Simulation summary

## Si(OH)2F-SiH3 + HO2⁻ reaction in water (Si–Si bond oxidation, silicon cluster model), 1 M etchant, +3 explicit H2O, multi-step oxidation
ωB97M-V/SMD//B3LYP-D4 results
remark: this method missed its lab check
gas-phase electronic part of the Gibbs energy barrier at 25 °C: 38.7 kJ/mol
continuum solvation part of the Gibbs energy barrier at 25 °C: 1.5 kJ/mol
zero-point part of the Gibbs energy barrier at 25 °C: -4.0 kJ/mol
thermal enthalpy part of the Gibbs energy barrier at 25 °C: -0.4 kJ/mol
entropic (-TΔS) part of the Gibbs energy barrier at 25 °C: 1.5 kJ/mol

## cleavage of the Ge–O bond in Ge(OH)3-OH by aqueous HF, 3 additional explicit H₂O, etchant at 1 mol L⁻¹, associative reaction path
ωB97M-V/SMD//B3LYP-D4 results
remark: this method missed its lab check
gas-phase electronic part of the Gibbs energy barrier at 25 °C: -35.4 kJ/mol
continuum solvation part of the Gibbs energy barrier at 25 °C: 13.7 kJ/mol
zero-point part of the Gibbs energy barrier at 25 °C: 7.3 kJ/mol
thermal enthalpy part of the Gibbs energy barrier at 25 °C: -2.9 kJ/mol
entropic (-TΔS) part of the Gibbs energy barrier at 25 °C: 56.0 kJ/mol

## aqueous cleavage of the Si-O bond of Si(C2H5)(OH)2-OSiH3 (a cluster model of a low-k film or a silane's monolayer) by H3PO4, 3 additional explicit H₂O, etchant at 1 mol L⁻¹, associative reaction path
ωB97M-V/SMD//B3LYP-D4 results
remark: this method missed its lab check
gas-phase electronic part of the Gibbs energy barrier at 25 °C: -15.7 kJ/mol
continuum solvation part of the Gibbs energy barrier at 25 °C: 35.3 kJ/mol
zero-point part of the Gibbs energy barrier at 25 °C: 4.6 kJ/mol
thermal enthalpy part of the Gibbs energy barrier at 25 °C: -2.1 kJ/mol
entropic (-TΔS) part of the Gibbs energy barrier at 25 °C: 60.9 kJ/mol

## Ge-Ge bond cleavage by HF in the germanium cluster model Ge(GeH3)F2-GeH3 in water, with 3 extra water molecules treated explicitly, 1 mol L⁻¹ etchant, direct pathway involving no adduct
ωB97M-V/SMD//B3LYP-D4 results
remark: this method missed its lab check; ωB97M-V's barriers for Ge and SiGe are far above those from measured etch rates
gas-phase electronic part of the Gibbs energy barrier at 25 °C: 133.2 kJ/mol
continuum solvation part of the Gibbs energy barrier at 25 °C: -30.9 kJ/mol
zero-point part of the Gibbs energy barrier at 25 °C: -6.2 kJ/mol
thermal enthalpy part of the Gibbs energy barrier at 25 °C: 0.8 kJ/mol
entropic (-TΔS) part of the Gibbs energy barrier at 25 °C: 48.6 kJ/mol

## aqueous-phase scission of the indium–nitrogen bond in In(OH)2(H2O)-NH2 (a molecular model for InN) by HBr, reactants plus 3 explicit H2O, preformed etchant complex conc. 1 M, incoming group attaches to the metal first
ωB97M-V/SMD//B3LYP-D4 results
remark: this method missed its lab check; the metal has fewer neighbors than in many solids, so may react far more easily than its film; the metal may hold too few waters; ωB97M-V's barriers on metals are below measured ones
gas-phase electronic part of the Gibbs energy barrier at 25 °C: 38.4 kJ/mol
continuum solvation part of the Gibbs energy barrier at 25 °C: 4.6 kJ/mol
zero-point part of the Gibbs energy barrier at 25 °C: -4.7 kJ/mol
thermal enthalpy part of the Gibbs energy barrier at 25 °C: -0.2 kJ/mol
entropic (-TΔS) part of the Gibbs energy barrier at 25 °C: 1.5 kJ/mol

## Ge–H bond oxidation in GeF3-H by aqueous peracetic acid (PAA), 1 M etchant, +3 explicit H2O, multi-step oxidation
ωB97M-V/SMD//B3LYP-D4 results
remark: this method missed its lab check; probably too high, as this functional overestimates saddles with a long O-O bond; ωB97M-V's barriers for Ge and SiGe are far above those from measured etch rates
gas-phase electronic part of the Gibbs energy barrier at 25 °C: 91.7 kJ/mol
continuum solvation part of the Gibbs energy barrier at 25 °C: -38.9 kJ/mol
zero-point part of the Gibbs energy barrier at 25 °C: 0.0 kJ/mol
thermal enthalpy part of the Gibbs energy barrier at 25 °C: -2.9 kJ/mol
entropic (-TΔS) part of the Gibbs energy barrier at 25 °C: 58.3 kJ/mol

## the aqueous cleavage of the Si-O bond of Si(NH2)2(OH)-OSiH3 (a cluster model of silicon oxynitride) by HF, 3 further explicit waters, etchant at 1 mol/L, associative path
ωB97M-V/SMD//B3LYP-D4 results
remark: this method missed its lab check; probably overstates the barrier, as another protonated group would leave first
gas-phase electronic part of the Gibbs energy barrier at 25 °C: 88.3 kJ/mol
continuum solvation part of the Gibbs energy barrier at 25 °C: -9.8 kJ/mol
zero-point part of the Gibbs energy barrier at 25 °C: -5.3 kJ/mol
thermal enthalpy part of the Gibbs energy barrier at 25 °C: -2.0 kJ/mol
entropic (-TΔS) part of the Gibbs energy barrier at 25 °C: 3.4 kJ/mol

## aqueous-phase scission of the germanium–oxygen bond in Ge(OH)2F-OGe(OH)3 (a molecular model for GeO2) by HF, 3 additional explicit H₂O, etchant at 1 mol L⁻¹, associative reaction path
ωB97M-V/SMD//B3LYP-D4 results
remark: this method missed its lab check
gas-phase electronic part of the Gibbs energy barrier at 25 °C: 4.1 kJ/mol
continuum solvation part of the Gibbs energy barrier at 25 °C: 18.2 kJ/mol
zero-point part of the Gibbs energy barrier at 25 °C: -3.0 kJ/mol
thermal enthalpy part of the Gibbs energy barrier at 25 °C: -0.7 kJ/mol
entropic (-TΔS) part of the Gibbs energy barrier at 25 °C: 2.0 kJ/mol

## breaking of the Si–C bond in Si(CH2SiH3)(OH)2-CH2SiH3 (model cluster for SiC or SiCO) by aqueous HF, microsolvated by 3 additional H2O, c(etchant) = 1 mol/L, dissociative path
ωB97M-V/SMD//B3LYP-D4 results
remark: this method missed its lab check
gas-phase electronic part of the Gibbs energy barrier at 25 °C: 119.4 kJ/mol
continuum solvation part of the Gibbs energy barrier at 25 °C: -12.8 kJ/mol
zero-point part of the Gibbs energy barrier at 25 °C: -5.2 kJ/mol
thermal enthalpy part of the Gibbs energy barrier at 25 °C: 3.7 kJ/mol
entropic (-TΔS) part of the Gibbs energy barrier at 25 °C: 42.9 kJ/mol

## acidic Ga–As hydrolysis (cluster: Ga(OH)2(H2O)-AsH2, model for: GaAs, etchant: aq. H3O⁺), 1 M etchant, +4 explicit H2O, hydrolytic cleavage
ωB97M-V/SMD//B3LYP-D4 results
remark: this method missed its lab check; the metal has fewer neighbors than in many solids, so may react far more easily than its film; the metal may hold too few waters; ωB97M-V's barriers on metals are below measured ones
gas-phase electronic part of the Gibbs energy barrier at 25 °C: 119.7 kJ/mol
continuum solvation part of the Gibbs energy barrier at 25 °C: -31.6 kJ/mol
zero-point part of the Gibbs energy barrier at 25 °C: -13.3 kJ/mol
thermal enthalpy part of the Gibbs energy barrier at 25 °C: -3.1 kJ/mol
entropic (-TΔS) part of the Gibbs energy barrier at 25 °C: 6.6 kJ/mol

## hydrolysis of the Ge–O bond in the GeO2 cluster model GeCl3-OGeH3 by H2O in aqueous solution, 3 additional explicit water molecules, pure water, associative mechanism
ωB97M-V/SMD//B3LYP-D4 results
remark: this method missed its lab check; the vibrations don't confirm a saddle
gas-phase electronic part of the Gibbs energy barrier at 25 °C: -9.1 kJ/mol
continuum solvation part of the Gibbs energy barrier at 25 °C: -7.7 kJ/mol
zero-point part of the Gibbs energy barrier at 25 °C: 7.0 kJ/mol
thermal enthalpy part of the Gibbs energy barrier at 25 °C: -1.0 kJ/mol
entropic (-TΔS) part of the Gibbs energy barrier at 25 °C: 50.2 kJ/mol

## Si-N bond breaking in silicon oxynitride (modeled by the cluster Si(OSiH3)2(NH2)-NHSiH3) by H2O with assistance from H3PO4 in aqueous solution, 3 additional explicit H₂O, etchant at 1 mol L⁻¹, associative reaction path
ωB97M-V/SMD//B3LYP-D4 results
remark: this method missed its lab check; probably overstates the barrier, as another protonated group would leave first; ωB97M-V's Si-N barriers are far below those from measured etch rates
gas-phase electronic part of the Gibbs energy barrier at 25 °C: 115.8 kJ/mol
continuum solvation part of the Gibbs energy barrier at 25 °C: -67.9 kJ/mol
zero-point part of the Gibbs energy barrier at 25 °C: -6.5 kJ/mol
thermal enthalpy part of the Gibbs energy barrier at 25 °C: -2.4 kJ/mol
entropic (-TΔS) part of the Gibbs energy barrier at 25 °C: 4.9 kJ/mol